{"compound": "clean Ru(0001) surface", "system": "band of the rock of CH3 bonded to three Ru (6 modes per cell) at the reacting site after the step AlMe2* → AlMe* + Me* (earlier: AlMe3 monomer dissociates at its bond to Me), cell area 1.0 nm²", "method": "PBEsol", "remark": "such values missed their lab check in r2SCAN+rVV10; one Me had left the Al atom beforehand, which the equation doesn't show; the product may have lower forms", "intensity-weighted mean harmonic frequency [cm^-1]": 434}
{"compound": "hydroxylated (1̄11) surface of monoclinic HfO₂ with 2.3 terminal OH/nm² and 2.3 bridging OH/nm²", "system": "band of the Si-O stretch of O bonded to Hf and Si (one mode per cell) at the reacting site after the step O-H* + SiMe3Cl → O-SiMe3* + HCl, cell area 1.3 nm²", "method": "PBEsol", "remark": "such values missed their lab check in r2SCAN+rVV10; the product may have lower forms", "harmonic frequency [cm^-1]": 925}
{"compound": "amorphous SiO2 with 4.1 OH per nm²", "system": "band of the torsion of OH bonded to Si (one mode per cell) at the reacting site before the step O-H* + Si(nPr)(OMe)3 → O-Si(OMe)3* + C3H8, 1.5 nm² cell", "method": "PBEsol", "remark": "such values missed their lab check in r2SCAN+rVV10; one small patch, and a learned potential made the glass; less sure, as it couples to atoms that were held", "harmonic frequency [cm^-1]": 566}
{"compound": "β-Si₃N₄(0001) (NH₂: 6.0 nm⁻², NH: 6.0 nm⁻²)", "system": "band of the N-H stretch of hydrogen-bonded NH bonded to two Si (one mode per cell) at the reacting site after the step Ru(chd)(CO)3 → Ru(chd)(CO)2* + CO (chd = 1,3-cyclohexadiene), cell area 1.5 nm²", "method": "rev-vdW-DF2", "remark": "such values missed their lab check in r2SCAN+rVV10; the product may have lower forms", "harmonic frequency [cm^-1]": 3384}
{"compound": "clean Mo(110) surface", "system": "loss peak (mostly the bend of CH bonded to two C and two Mo) in the infrared difference spectrum (after less before, reacting groups only, field normal to the surface, 20 cm-1 line width) of the step C5H5* → C5H4* + H* (earlier: Cp is adsorbed alone), cell area 1.1 nm²", "method": "r²SCAN+rVV10", "remark": "such values missed their lab check in r2SCAN+rVV10; the product may have lower forms", "harmonic frequency [cm^-1]": 990}
{"compound": "H-covered Si(001)-2×1", "system": "band of the bend of SiH bonded to two Si and Sn (the higher in wavenumber of 2 such; one mode per cell) at the reacting site after the step H* + H* → H2(g) (at neighbouring atoms of two dimers in one row (Si-H and Sn-H)), 2.4 nm² cell", "method": "r²SCAN+rVV10", "remark": "the product may have lower forms", "harmonic frequency [cm^-1]": 627, "harmonic frequency with H replaced by D [cm^-1]": 463}
{"compound": "amorphous InGaZnO₄ with 6.9 OH/nm²", "system": "band of the bend of OH bonded to Ga and In (the 4th highest in wavenumber of 4 such; one mode per cell) at the reacting site before the step O-H* + WF6 → O-WF5* + HF, cell area 1.2 nm²", "method": "PBEsol", "remark": "such values missed their lab check in r2SCAN+rVV10; one small patch, and a learned potential made the glass; less sure, as it couples to atoms that were held", "harmonic frequency [cm^-1]": 406}
{"compound": "2H-WSe₂", "system": "O dopant on a Se site paired with a Nb dopant on a W site, 2H polytype, at the measured lattice, charge -1, Cs symmetry, local vibrational mode: the 3rd highest of 5", "method": "RPBE", "harmonic vibrational frequency [cm^-1]": 459}
{"compound": "cubic Y₂O₃", "space_group": "Ia3̄, no. 206", "system": "vacant O site paired with a Si dopant on an Y site, charge +3, C1 symmetry, local vibrational mode: the 2nd highest of 4", "method": "r2SCAN", "remark": "its lab check passed, but had no case like this", "harmonic vibrational frequency [cm^-1]": 803, "harmonic frequency with the defect's ²⁸Si replaced by ³⁰Si [cm^-1]": 792}
{"compound": "clean Ir(111) surface", "system": "band of the scissor of CH2 bonded to C and Ir (mixed with the C-C stretch of CH2 bonded to C and Ir; one mode per cell) at the reacting site after the step Pt(MeCp)Me3 → C9H15Pt* + H* (Pt(MeCp)Me3 dissociates at a C-H bond of the ring's methyl), cell area 1.0 nm²", "method": "r²SCAN+rVV10", "remark": "such values missed their lab check in r2SCAN+rVV10; the product may have lower forms", "harmonic frequency [cm^-1]": 1463}
{"compound": "GaN(101̄0) (bare)", "system": "band of the antisymmetric Ga-N stretch of N bonded to three Ga and Mo (mixed with the Ga-N stretch of N bonded to three Ga and Mo; the 2nd highest in wavenumber of 3 such; one mode per cell) at the reacting site after the step MoO2Cl2 → MoO2Cl* + Cl*, cell area 1.0 nm²", "method": "rev-vdW-DF2", "remark": "the product may have lower forms", "harmonic frequency [cm^-1]": 525}
{"compound": "clean Cu(111) surface", "system": "band of the Mo-Cl stretch of Cl bonded to Mo (one mode per cell) at the reacting site after the step MoO2Cl2 → MoO2Cl* + Cl*, cell area 0.9 nm²", "method": "rev-vdW-DF2", "remark": "such values missed their lab check in r2SCAN+rVV10; the product may have lower forms", "harmonic frequency [cm^-1]": 409}
{"compound": "clean W(110) surface", "system": "band of the C-C stretch of CH bonded to two C and W (mixed with the bend of CH bonded to two C and three W; the lower in wavenumber of 2 such; 2 modes per cell) at the reacting site after the step RuCp2 → Ru(C5H5)* + C5H5*, cell area 1.1 nm²", "method": "rev-vdW-DF2", "remark": "such values missed their lab check in r2SCAN+rVV10; the product may have lower forms", "intensity-weighted mean harmonic frequency [cm^-1]": 938}
{"compound": "hydroxylated α-Al₂O₃(0001) (15.3 bridging OH/nm²)", "system": "band of the O-H stretch of hydrogen-bonded OH bonded to two Al (one mode per cell) at the reacting site before the step O-H* + O-SiMe2(NMe2)* → (O)2SiMe2* + HNMe2 (earlier: SiMe2(NMe2)2 binds at O-H and loses NMe2 as HNMe2), cell area 1.4 nm²", "method": "r²SCAN+rVV10", "remark": "such values missed their lab check in r2SCAN+rVV10", "harmonic frequency [cm^-1]": 3156, "harmonic frequency with H replaced by D [cm^-1]": 2305}
{"compound": "3C-SiC", "system": "O dopant on a C site paired with a B dopant on a C site, 3C polytype, charge +1, Cs symmetry, local vibrational mode: the only one, mainly a stretch of Si-B", "method": "HSE06 at r²SCAN's lattice", "remark": "may lie within the host's longitudinal optical band", "harmonic vibrational frequency [cm^-1]": 979}